triclinic Ag₃AuRu₂(SO₄)₆ (space group P1̄, triclinic) was studied in DFT-r2SCAN (remark: the magnetic order is undecided), where its highest magnetic moment on any atom equals 0.83 Bohr magnetons, its saturation magnetic polarisation J_s equals 0.05 T and its unsigned degree of spin polarisation at E_F equals 100 %.

Within DFT-r2SCAN, Sr6Mg19Al4 (space group F-43m) (remark: the magnetic order is undecided) is found to have a highest magnetic moment on any atom of 0.02 Bohr magnetons, a saturation magnetic polarisation J_s of 0.01 T and an unsigned degree of spin polarisation at E_F of 2 %.

tetragonal PdHf₂Te₂ (space group I4/mmm, tetragonal) was studied in r2SCAN+rVV10 (remark: the magnetic order is undecided), where its highest magnetic moment on any atom equals 0.24 Bohr magnetons, its saturation magnetic polarisation J_s equals 0.00 T, its unsigned degree of spin polarisation at E_F equals 0.00 % and its ferromagnetic stabilization energy relative to the lowest competing magnetic order equals -3 meV per magnetic atom.

Within DFT-r2SCAN, tetragonal Mg₂PdF₆ (space group P4₂/mnm, tetragonal) is found to have a highest magnetic moment on any atom of 1.43 Bohr magnetons, a saturation magnetic polarisation J_s of 0.00 T and a ferromagnetic stabilization energy relative to the lowest competing magnetic order of -5 meV per magnetic atom.

Within DFT-r2SCAN, orthorhombic Sc₃SiC (space group Cmcm, orthorhombic) (remark: the magnetic order is undecided) is found to have a highest magnetic moment on any atom of 0.20 Bohr magnetons, a saturation magnetic polarisation J_s of 0.16 T and an unsigned degree of spin polarisation at E_F of 13 %.

Within DFT-r2SCAN, tetragonal Ba₄ZnO (space group P4/nmm, tetragonal) (remark: the magnetic order is undecided) is found to have a highest magnetic moment on any atom of 0.11 Bohr magnetons, a saturation magnetic polarisation J_s of 0.01 T and an unsigned degree of spin polarisation at E_F of 8 %.

Within DFT-r2SCAN, trigonal NaSc₆N₂ (space group P3, trigonal) (remark: the magnetic order is undecided) is found to have a highest magnetic moment on any atom of 0.48 Bohr magnetons, a saturation magnetic polarisation J_s of 0.00 T, an unsigned degree of spin polarisation at E_F of 0.00 % and a ferromagnetic stabilization energy relative to the lowest competing magnetic order of -2 meV per magnetic atom.

Within DFT-r2SCAN, AgCu4ZnO8 (space group Cm) (remark: the magnetic order is undecided) is found to have a highest magnetic moment on any atom of 0.98 Bohr magnetons, a saturation magnetic polarisation J_s of 0.55 T, an unsigned degree of spin polarisation at E_F of 13 % and a ferromagnetic stabilization energy relative to the lowest competing magnetic order of 0.0 meV per magnetic atom.